{"compound": "α-cristobalite SiO₂(101) surface with 4.9 single silanol groups per nm²", "system": "band of the symmetric Al-C stretch of CH3 bonded to Al (one mode per cell) at the reacting site after the step Hf-O-H* + AlMe3 → Hf-O-AlMe2* + CH4 (earlier: HfCl4 binds at O-H and loses Cl as HCl, then H2O replaces the grafted group's Cl with OH, releasing HCl (three times)), 1.6 nm² cell", "method": "rev-vdW-DF2", "remark": "not checked against measurements; the product may have lower forms", "IR intensity per cell with the field normal to the surface [km/mol]": 5.7}